Calculated properties

crystal; space group; system; theory; remark; result
RuPd8; I4/mmm, No. 139; -; DFT (r2SCAN); doubtful: two programs disagree under PBEsol; near-Fermi-level density of states (DOS, window half-width ≈ 0.2 eV) 0.859 states/eV per atom
CdSnSi2O7; C2, No. 5; -; M08-SO; -; calculated band gap 7.8 eV
Ta12Os3Ru; I4/mmm, No. 139; -; DFT (r2SCAN); -; atomic volume 17 Å^3/atom
ordered Cs0.5Li0.5In2Bi; P3m1, No. 156; -; DFT (PBEsol); -; formation energy per atom -0.1 eV per atom
Cs3AgH4; Imm2, No. 44; -; DFT (r2SCAN); -; atomic volume 25 Å^3/atom
AgInSe2; R-3m, No. 166; same cell size and shape as AgBiSe2; DFT (PBEsol); -; "near-Fermi-level density of states (DOS, window half-width ≈ 0.2 eV) 0.377 states/eV per atom; average Fermi velocity 4.351 10⁵ m/s"
FePt2Pd; Pmmm, No. 47; same cell size and shape as FePt2Ni; hybrid DFT (HSE06); -; calculated band gap 0.0 eV
IrNi; I41/amd, No. 141; -; DFT (PBEsol); -; lowest Γ-point phonon frequency excluding acoustic modes (imaginary reported as negative) 151.9 cm⁻¹
InB2N2Sb; P3m1; -; DFT (LDA); -; near-Fermi-level density of states (DOS, window half-width ≈ 0.2 eV) 0.158 states/eV per atom
Ti4MnMoNi2; P4/mmm, No. 123; -; hybrid DFT (HSE06); -; lowest Γ-point phonon frequency excluding acoustic modes (imaginary reported as negative) 114.6 cm⁻¹
GaAl5P4As2; Cm; -; HSE06@PBE; -; calculated band gap 2.3 eV
Ca2Nb2O7; C2/m; -; DFT (r2SCAN); -; "minimum distance from O to its nearest neighbors 1.833 angstrom; longest O–X distance (X = first-shell neighbor) 1.917 angstrom"
ordered Mg0.25Cd0.25Zn0.5Se; I-42m, No. 121; -; MACE-MPA-0 (machine-learned potential); -; atomic volume 26 Å^3/atom
Hf6CoGa2; P-62m, No. 189; external pressure of 12 GPa; DFT (r2SCAN); -; calculated band gap 0.0 eV
MgAg2GeSe4; Ama2, No. 40; -; DFT (r2SCAN); -; "near-Fermi-level density of states (DOS, window half-width ≈ 0.4 eV) 0.386 states/eV per atom; energy relative to the I-42m ordering 105.0 meV per atom"
In2Ga5PSb6; R3m, No. 160; -; PET-OMAD-S (machine-learned potential); -; atomic volume 29 Å^3/atom
IrPb2; Fm-3m; -; PET-MAD-S 1.6 (machine-learned potential); -; "isotropic aggregate VP 3.035 km s⁻¹; S-wave velocity of the polycrystalline material 1.449 km s⁻¹; Debye temperature ΘD from the average sound velocity 167.2 K"
WMo2Se4Te2; P3m1, No. 156; +2.4% strain applied along the [11-20] axis; SOGGA; -; electron effective mass m* 0.64 mₑ
ZrAu4; I4/m, No. 87; -; DFT (r2SCAN); -; "crystal density 16.19 g/cm^3; mean distance to the closest neighbouring atom 2.888 angstrom; unit-cell edge length a 6.629 angstrom; cell length c 4.105 angstrom; avg. NN distance at the Zr site (12 neighbors) 2.932 angstrom"
BaZrN2; R-3m, No. 166; -; DFT (r2SCAN); -; atomic volume 16 Å^3/atom
Pb2Hg3S4Se; R3m, No. 160; same cell size and shape as Pb2Cd3S4Se; TM; doubtful: the gap is so narrow that the bands may be crossed or inverted; calculated minimum direct band gap 0.035 eV
Y5ScNi2Zn4; C2/m, No. 12; -; optB88-vdW; -; near-Fermi-level density of states (DOS, window half-width ≈ 0.4 eV) 0.730 states/eV per atom
InSbS2; R3m, No. 160; +1.5% biaxial strain parallel to (0001); rVV10; -; "hole effective mass (harmonic mean over directions) 0.259 mₑ; energy relative to the unstrained structure 2.471 meV per atom; average in-plane normal stress (+ tensile, − compressive) 0.987 GPa"
KVCl6; F-43m; -; DFT (PBEsol); doubtful; "average ε∞ 4.971; orientationally averaged refractive index in the long-wavelength limit 2.230"
Hf3PtCu2Zn3; P-62m, No. 189; -; DFT (PBEsol); -; formation energy per atom -0.4 eV per atom
CaMgPH; R-3m, No. 166; -; DFT (PBEsol); without LO-TO splitting; maximum zone-center phonon frequency (no LO-TO splitting) 1129 cm⁻¹
Ca2MnO3; Immm, No. 71; +3.6% strain along [010], no Poisson relaxation; WC; -; magnetic moment per atom 0.0 μB per atom
Ge3SeTe2; I4/mmm; -; DFT (PBEsol); -; "lowest Γ-point phonon frequency excluding acoustic modes (imaginary reported as negative) -95.43 cm⁻¹; onset of the high-absorption region (α ≥ 10/μm) 0.552 eV; reflectance R at λ = 589 nm 76.58 %; real part of the complex refractive index at 589 nm 3.323; k at 589 nm 6.170; real part of the complex refractive index at 193 nm 1.669"
Mg2Al2O5; P63/mmc, No. 194; -; DFT (PBEsol); -; "C13 99.63 GPa; C33 301.4 GPa; C44 49.42 GPa; median energy of optical transitions 10.79 eV; Poisson's ratio (Voigt–Reuss–Hill average) 0.355; isotropic aggregate VP 8.622 km s⁻¹"
CuAg3Si2Se6; P1, No. 1; external pressure of 6 GPa; sX-LDA; -; calculated band gap 1.3 eV
C6H10N2O4; Ibam, No. 72; external pressure of 8 GPa; HSE06+D3; -; "longest O–X distance (X = first-shell neighbor) 1.261 angstrom; relative change in volume ΔV/V0 -16.70 %"
Na2CdSnSSe3; Cm, No. 8; -; DFT (PBEsol); -; atomic volume 29 Å^3/atom